Calculated properties

We ran r²SCAN on zincblende HgTe and found that its ΔHf is -0.20 eV/atom. In the lab, it shows a formation enthalpy of -7.6 kcal/mol (298 K).
We ran r²SCAN+U on LiFeSi2O6 (P21) and found that its ΔHf is -2.55 eV/atom.
We ran r²SCAN+U on monoclinic NiNaF5 (#15) and found that its ΔHf is -1.96 eV/atom.
We ran HSEsol on beta-BaZn2As2 (I4/mmm) and found that its ΔHf is -0.80 eV/atom.
When tetragonal Zn4Mg2Pr (#139) is calculated with r²SCAN, the ΔHf is -0.25 eV/atom.
When RbAl(CO3)2 (R-3m) is calculated with r²SCAN+rVV10, the ΔHf is -2.10 eV/atom.
When monoclinic PdMgF6 (#14) is calculated with r²SCAN+rVV10, the ΔHf is -2.34 eV/atom.
We ran r²SCAN on monoclinic Nb4NiC2S4 (#10) and found that its ΔHf is -0.95 eV/atom.